AlN(10-10) fully covered by NH₂ on the top Al sites and H on the top N sites, one per site, reaction N-AlMe(OiPr)* + H → N-AlMe* + iPrOH (ligand's removal by a hydrogen atom; following N-H* + AlMe2(OiPr) → N-AlMe(OiPr)* + CH4; the grafted Al is bonded to one N and one NH2 of the surface), 0.93 nm² cell
functional: transition-state theory on HSE06-D3(BJ)//r2SCAN+rVV10
remark: not checked against measurements; the products lie above the transition state
decadic logarithm of the rate per available site in 1/s, from the gas phase over the barrier, at 1 Torr and 100 °C: -3.5
decadic logarithm of the rate per available site in 1/s, from the gas phase over the barrier, at 1 Torr and 200 °C: -1.8
decadic logarithm of the rate per available site in 1/s, from the gas phase over the barrier, at 1 Torr and 300 °C: -0.7
decadic logarithm of the rate per available site in 1/s, from the gas phase over the barrier, at 1 Torr and 400 °C: 0.1

Co at the Σ27 (115)[1-10] symmetric tilt grain boundary in fcc Cu, substituting for Cu, 1.0 solute atoms per nm²
functional: PBEsol + Landauer transport
remark: the same calculation in r2SCAN missed its lab check on pure metals' clean boundaries; may depend on the cell's size; the solute hardly binds there; the solute's site lies off the boundary plane; what a magnetic solute adds depends strongly on the functional; may not be converged; the boundary changed form in its last relaxation
spin-up resistance-area product: 0.254 fΩ m²
spin-down resistance-area product: 0.627 fΩ m²

β-Si3N4(0001) with 6.0 NH2 and 6.0 NH per nm², etch step (*N)2(*NH)Si(SH) + H2O(g) → (*N)2(*NH)Si(OH) + H2S(g) (H2O replacing SH), 1.50 nm² cell
functional: RPBE//r2SCAN+rVV10
remark: not checked against measurements
E_ads = E(surface + reactant) − E(surface) − E(reactant): -0.13 eV
energy of reaction for infinitely separated reactants and products: -0.71 eV
E(adsorbed products) − E(separated reactants): -0.71 eV
E_des of the gaseous product: 0.00 eV

the gas-phase ion-pair formation e⁻ + Si(NMe2)3(OH) → Si(NMe2)2(OH)⁺ + NMe2⁻ + e⁻
functional: B2GP-PLYP-D3(BJ)//ωB97X-D3(BJ)
remark: not checked against measurements
0 K thermochemical threshold energy: 9.11 eV

gaseous SnCl2(PMe3), name: dichloro(trimethylphosphine)tin
functional: binary-encounter-Bethe (BEB) theory on Hartree-Fock orbitals with an ωB97M-V threshold
remark: not checked against measurements
kiz (Maxwellian, Te = 2 eV): 8.2e-16 m³/s
kiz (Maxwellian, Te = 3 eV): 5.8e-15 m³/s
kiz (Maxwellian, Te = 5 eV): 3.4e-14 m³/s
kiz (Maxwellian, Te = 10 eV): 1.7e-13 m³/s

the gas-phase dissociative ionization e⁻ + Si(vinyl)F3 → Si(vinyl)F2 + F⁺ + 2 e⁻
functional: ωB97M-V//ωB97X-D3(BJ)
remark: not checked against measurements
0 K thermochemical threshold energy: 24.47 eV

the reaction cyclo[CH(SiH3)CHCHCHCH]* → (Cp)* + SiH3* on Sc/Si-terminated ScSi(010) (axes c < a < b)
functional: harmonic transition-state theory on r2SCAN+rVV10//rev-vdW-DF2
remark: the same calculation in rev-vdW-DF2 missed its lab check on barriers
log10 of the reverse rate constant in s⁻¹ at 300 °C, per site at unit coverages: 1.2
log10 of the reactive uptake coefficient per gas-surface collision at T = 300 °C: 0.0

H-transfer step from adsorbed RuHOF₃ to the Ru(0001) surface, RuHOF₃* → RuOF₃* + H*
functional: harmonic transition-state theory on r2SCAN+rVV10//rev-vdW-DF2
remark: the same calculation in rev-vdW-DF2 missed its lab check on barriers; further bonds break past the saddle
log10(k1/s⁻¹), forward step, T = 200 °C: 8.8
log10(k1/s⁻¹), forward step, T = 300 °C: 9.7
log10(k1/s⁻¹), forward step, T = 400 °C: 10.3
log10 of the reverse rate constant in s⁻¹ at 300 °C, per site at unit coverages: 4.8

metal-to-metal interface of bcc Mo(001) with an interfacial O dose of 6.7 × 10¹⁴ at/cm², listed from the bottom up, close-packed rows parallel
functional: RPBE
remark: the same calculation in r2SCAN missed its lab check; an idealized interface
smallest work of separation among the possible fracture planes: 3.27 J m⁻²

reaction 2 Rh(Me-amd)(CO)2(g) + 9 AlH3(N(CH3)3)(g) → Rh2Al9(s) + 2 CH3NC(CH3)NCH2(g) + 9 N(CH3)3(g) + 4 CO(g) + 29/2 H2(g), Me-amd: N,N'-dimethylacetamidinate
functional: ωB97M-V with measured sublimation enthalpies and rev-vdW-DF2's formation energy of the solid
remark: this method missed its lab check
ΔrH(298 K): -1.60 eV

surface reaction WOCl₄(ads) + BH₂(ads) → WOCl₃(ads) + BH₂Cl(ads) on W(110)
functional: r2SCAN+rVV10//rev-vdW-DF2
remark: this method puts whole depositions too far uphill
ΔEr (each adsorbed species calculated separately): -0.30 eV

the aqueous cleavage of the Si-Br bond of SiH3-Br by HF, 3 further explicit waters, etchant at 1 mol/L, associative path
functional: ωB97M-V/SMD//B3LYP-D4
remark: this method missed its lab check; no saddle was found, so a constrained structure stands in for it
ΔG_TS2 relative to the free reactants (Si-Br breaking, T = 25 °C): 14.0 kJ/mol

the reaction Al(CH3)2Cl* → Al(CH3)2* + Cl* on Ni(111)
functional: RPBE//rev-vdW-DF2
remark: a bond is so stretched that an adsorbate may be little more than its pieces; a pose with a barely broken bond is lower; the path may not begin at the reactant's pose; it probably has a faster way to split; the top lies below the separated reactants or products
reaction barrier measured from the adsorbed reactant: -0.02 eV

tetragonal KNbO₃(001) thin film (space group P4mm) with rhodium (001) top and bottom electrodes shorted together, 17 cation planes thick, ending in KO, fcc Rh strained to fit the film, abrupt single-domain model, at the interface that the polarization points away from
functional: r2SCAN+rVV10
remark: not checked against measurements
interfacial O–Rh contact density (O in the film, Rh in the electrode): 6.3 per nm²
shortest contact distance between film O and electrode Rh atoms: 1.96 Å
mean contact distance between the film's oxygen and the electrode's rhodium atoms: 1.96 Å
interfacial K–Rh contact density (K in the film, Rh in the electrode): 31.7 per nm²
shortest contact distance between film K and electrode Rh atoms: 2.67 Å
mean contact distance between the film's potassium and the electrode's rhodium atoms: 3.47 Å

amorphous Al2O3 with 7.2 OH per nm², reaction [C2H3O2]* + Mo(MeCp)(CO)2(NO) → [C2H3O2]Mo(MeCp)(CO)(NO)* + CO (Mo(MeCp)(CO)2(NO) = dicarbonyl(methylcyclopentadienyl)(nitrosyl)molybdenum) at a full inhibitor layer of acetic acid (bound by AcOH + OH* → C2H3O2* + H2O; 5.4 per nm²), 1.11 nm² cell, gas at 10 Pa
functional: transition-state theory on HSE06-D3(BJ)//r2SCAN+rVV10
remark: not checked against measurements; from a constrained structure, not a true saddle; one patch of a glass that a learned potential made; the reference layer relaxed to a lower form; the slab has a lower form; with estimated vibrations
activation energy for reaction out of the adsorbed state from the Arrhenius equation at 250 °C: 1.65 eV
common logarithm of the forward reaction rate coefficient (per second, from the adsorbed state) at 250 °C: -4.1
common logarithm of the rate coefficient for the reverse process (per second) at 250 °C: 8.9
log10 of the reactive sticking coefficient at 250 °C: -16.9

gas-phase dissociation Si(OMe)(OEt) → Si(OMe) + OEt
functional: B2GP-PLYP-D3(BJ)//ωB97X-D3(BJ)
remark: not checked against measurements; a structure keeps a stray imaginary mode
D_0: 4.75 eV

clean Ru(0001) vs. β-Si₃N₄(0001) (6.0 OH/nm², 6.0 NH/nm²), initial uptake of tricarbonyl(trimethylenemethane)ruthenium after the inhibitor butanal (100 Pa; a layer with a one-molecule gap in each cell wherever it stays), precursor at 10 Pa
functional: transition-state theory on rev-vdW-DF2//r2SCAN+rVV10 (no better than guessing on published processes)
remark: this method missed its lab check on sticking probabilities; first steps on ideal surfaces, not a film's selectivity; the limits are for a further step that takes 1 s or no time; the slab has a lower form; this approach missed its lab check on selectivity; uptake on Ru(0001) is rough; uptake on hydroxylated Si3N4 may be too low
lower limit of log10 of the uptake rate on Ru(0001) over that on hydroxylated Si₃N₄ at 250 °C: 8.8
lower limit of log10 of the uptake rate on Ru(0001) over that on hydroxylated Si₃N₄ at 350 °C: 7.5
upper bound on log₁₀(r_Ru(0001)/r_Si₃N₄) for hydroxylated Si₃N₄ at 250 °C: 11.3
upper bound on log₁₀(r_Ru(0001)/r_Si₃N₄) for hydroxylated Si₃N₄ at 350 °C: 10.6

Ti(cyclo[CCHCHCHCH])(N(CH3)2)3 adsorbed on Al-terminated Al3Ti(110)
functional: rev-vdW-DF2
longest C-C bond length in the adsorbate: 1.48 Å

diamond (C), Mg_C, charge +1, 3 unpaired electrons
functional: DFT-r2SCAN
Mg displacement from the ideal lattice site: 0.01 Å

HfO₂/SiO₂ bilayer on (001) silicon, O atom (bonded to 2 Si at 1.62 Å with an angle of 147°; 3.4 Å from the defect's centre; 2.5 Å into the amorphous SiO2 from the Si/SiO2 interface at the channel's upper face) at a Si dangling bond (backed by two Si and one O) with added CH3 (charge 0; 0.2 Å into the amorphous SiO2 from the Si/SiO2 interface at the channel's upper face) in a stack
functional: r2SCAN ΔSCF on HSE06 geometries
remark: atoms' shifts narrowly missed their lab check; one small model of the interface
O 1s chemical shift relative to the same atom in the absence of the defect: 0.00 eV

the gas-phase reaction AlMeCl2(NHMe2) → AlMeCl2 + HNMe2
functional: r2SCAN-D4//PBE0-D3(BJ)
remark: this method missed its lab check
ΔH_diss(298 K) of the bond: 155.5 kJ/mol

clean 2×1-reconstructed Si(001) surface, gain peak (mostly the Si-H stretch of SiH3 bonded to Si; the higher in wavenumber of 2 such) in the infrared difference spectrum (after less before, reacting groups only, field normal to the surface, 20 cm-1 line width) of the step Si2H6(g) → Si2H5* + H* (at neighbouring atoms of two dimers in one row (bare Si and bare Ge)), 2.4 nm² cell
functional: r2SCAN+rVV10
remark: not checked against measurements; this method's intensities are noisy on Si and Ge, and weak ones by twofold or more; the product may have lower forms
IR intensity gain per cell, expressed as a single line of equal peak height: 48 km/mol

CaNi₂Si₂ (No. 139), r2SCAN structure
functional: DFT-PBEsol
(ρ₀λ)_a, constant mean free path: 8.73 ×10⁻¹⁶ Ω m²
c-axis ρ₀λ figure of merit in the constant-mean-free-path approximation: 11.1 ×10⁻¹⁶ Ω m²
resistivity times electron mean free path (same λ for all states, from the directional mean of the conductivity): 9.39 ×10⁻¹⁶ Ω m²

dehydrated a-SiO₂ surface carrying free OH groups (1.4 per nm²) alongside strained, exposed Si atoms, C atom (bonded to H, 2 C and N; one of 2 alike) of intact adsorbed SiH3(NiPr2), coverage 0.69 per nm²
functional: PBEsol ΔSCF on r2SCAN+rVV10 geometries
remark: not checked against measurements; one small patch, and a learned potential made the glass; the surface is metastable, as it has a lower form; at best metastable, as a reacted form is lower
core-level C 1s binding-energy shift (relative to C bonded to H, N and 2 C in gaseous SiH3(NiPr2)): 0.49 eV